1. Na<sub>2</sub>GeTeO<sub>6</sub> (10-11) surface (space group P-31c, No. 163), O-terminated, with Na beneath: DFT-r2SCAN outer atoms move out from slab middle (O) 0.39 Å
2. MgPtAl (space group Pnma), (001) surface, ending in Mg over Pt: DFT-r2SCAN outer atoms move out from slab middle (Mg) -0.13 Å
3. SnFeCu<sub>2</sub>S<sub>4</sub> (001) surface (space group P-42m, No. 111), terminated by half a plane of Cu, with 2 S beneath: DFT-r2SCAN outer atoms move out from slab middle (Cu) -1.09 Å
4. TaZrSr<sub>2</sub>O<sub>6</sub> (001) surface (space group C2/m, No. 12), terminated by half a plane of Zr, with O beneath: DFT-r2SCAN outer atoms move out from slab middle (Zr) -0.57 Å
5. MgSrSi (100) surface (space group Pnma, No. 62), Sr-terminated, with Mg beneath: DFT-r2SCAN outer atoms move out from slab middle (Sr) -0.19 Å
6. Ga<sub>4</sub>CoSr (001) surface (space group Pmma, No. 51), Sr-terminated, with 2 Ga beneath: DFT-r2SCAN outer atoms move out from slab middle (Sr) -0.10 Å
7. Hf2NbSb (space group P4/mmm), (001) surface, ending in half a plane of Sb over Hf: DFT-r2SCAN outer atoms move out from slab middle (Sb) -0.10 Å
8. CoBi3 (space group P21/c), (001) surface, ending in Bi over Bi and CoBi: r²SCAN+rVV10 outer atoms move out from slab middle (Bi) -0.13 Å
9. USb<sub>2</sub>O<sub>6</sub> (11-1) surface (space group C2/m, No. 12), terminated by 2 O, with O beneath: r²SCAN+rVV10 outer atoms move out from slab middle (O) -0.03 Å
10. Sn<sub>4</sub>Rh<sub>6</sub>B (10-10) surface (space group P6<sub>3</sub>/mmc, No. 194), Rh<sub>2</sub>Sn<sub>3</sub>-terminated, with 4 Rh beneath: DFT-r2SCAN outer atoms move out from slab middle (Sn) -0.11 Å, outer atoms move out from slab middle (Rh) -0.03 Å
11. GaPtPdSc (110) surface (space group F-43m, No. 216), GaPtPdSc-terminated, with GaPtPdSc beneath: DFT-r2SCAN outer atoms move out from slab middle (Pt) -0.17 Å, outer atoms move out from slab middle (Ga) -0.01 Å, outer atoms move out from slab middle (Sc) 0.07 Å, outer atoms move out from slab middle (Pd) -0.11 Å
12. Zn<sub>3</sub>RuSc<sub>2</sub> (01-12) surface (space group R-3m, No. 166), terminated by half a plane of Zn, with Sc beneath: DFT-r2SCAN outer atoms move out from slab middle (Zn) -0.15 Å